Computed values

According to WC, the (10-11) surface of Pd2CuSn4 (R-3m) (11.0 Å film) (remark: doubtful: it includes the strain energy of another functional's geometry) has an E_surf of 0.77 J/m². At the r²SCAN level, a (100)-oriented Ti2Cu3Al surface (Cmmm, orthorhombic) (8.3 Å film) (remark: doubtful: it includes the strain energy of another functional's geometry) shows an E_surf of 1.68 J/m². According to DFT-LDA, a (10-11)-oriented elemental bismuth surface (P63/mmc, hexagonal) (7.7 Å film) (remark: doubtful: it includes the strain energy of another functional's geometry) has an E_surf of 0.56 J/m². Experimentally, Bi (phase not stated) has a mean surface energy of 0.5 J/m² (513 K). According to BEEF-vdW, a (100)-oriented FrLiMgTe2 surface (I-4m2, tetragonal) (13.9 Å film) (remark: doubtful: it includes the strain energy of another functional's geometry) has an E_surf of 0.43 J/m². At the HISS+SOC level, a (100)-oriented LaSc2Al2 surface (P4/mbm, tetragonal) (8.5 Å film) (remark: doubtful: it includes the strain energy of another functional's geometry) shows an E_surf of 1.43 J/m². According to mBEEF, a (100)-oriented TiW4 surface (I4/m, tetragonal) (10.6 Å film) (remark: doubtful: it includes the strain energy of another functional's geometry) has an E_surf of 3.47 J/m². According to r2SCAN+rVV10, a (100)-oriented LaNi9In2 surface (P4/mbm, tetragonal) (8.2 Å film) has an E_surf of 2.09 J/m². According to BLYP, a (010)-oriented Sr3SSe2 surface (Immm, orthorhombic) (9.2 Å film) (remark: doubtful: it includes the strain energy of another functional's geometry) has an E_surf of 0.26 J/m². According to SevenNet-0 (machine-learned potential), a (11-20)-oriented Y2RhZn6 surface (P-3m1, trigonal) (11.1 Å film) has an E_surf of 1.03 J/m². At the GGA-PBEsol level, the (100) surface of NbWMo (I4mm) (11.1 Å film) shows an E_surf of 3.74 J/m². At the r²SCAN level, the (001) surface of Ni5Cu4 (I4/mmm) (3.5 Å film) (remark: doubtful) shows an E_surf of 2.12 J/m². At the vdW-DF-C09 level, a (100)-oriented Rh4Ni3Ge surface (I4/mmm, tetragonal) (7.6 Å film) (remark: doubtful: it includes the strain energy of another functional's geometry) shows an E_surf of 2.61 J/m².